First-principles data

monoclinic B2O6W (space group C2/m, No. 12)
functional: r2SCAN+rVV10
effective hole mass for density of states calculations: 2.8 m0
valence-band effective DOS at 300 K: 1.1e+20 cm^-3
E(VB) − E(VB−1): 0.52 eV

K2TlPu3O12 (space group R-3m)
functional: r2SCAN meta-GGA
m*_DOS (electrons): 3.3 m0
Nc at 300 K: 1.5e+20 cm^-3
separation between the lowest conduction band and the next one of the same spin: 0.23 eV
energy separation to the opposite-spin conduction band minimum: 0.07 eV
hole mass: 3.5 m0
effective hole mass for density of states calculations: 2.4 m0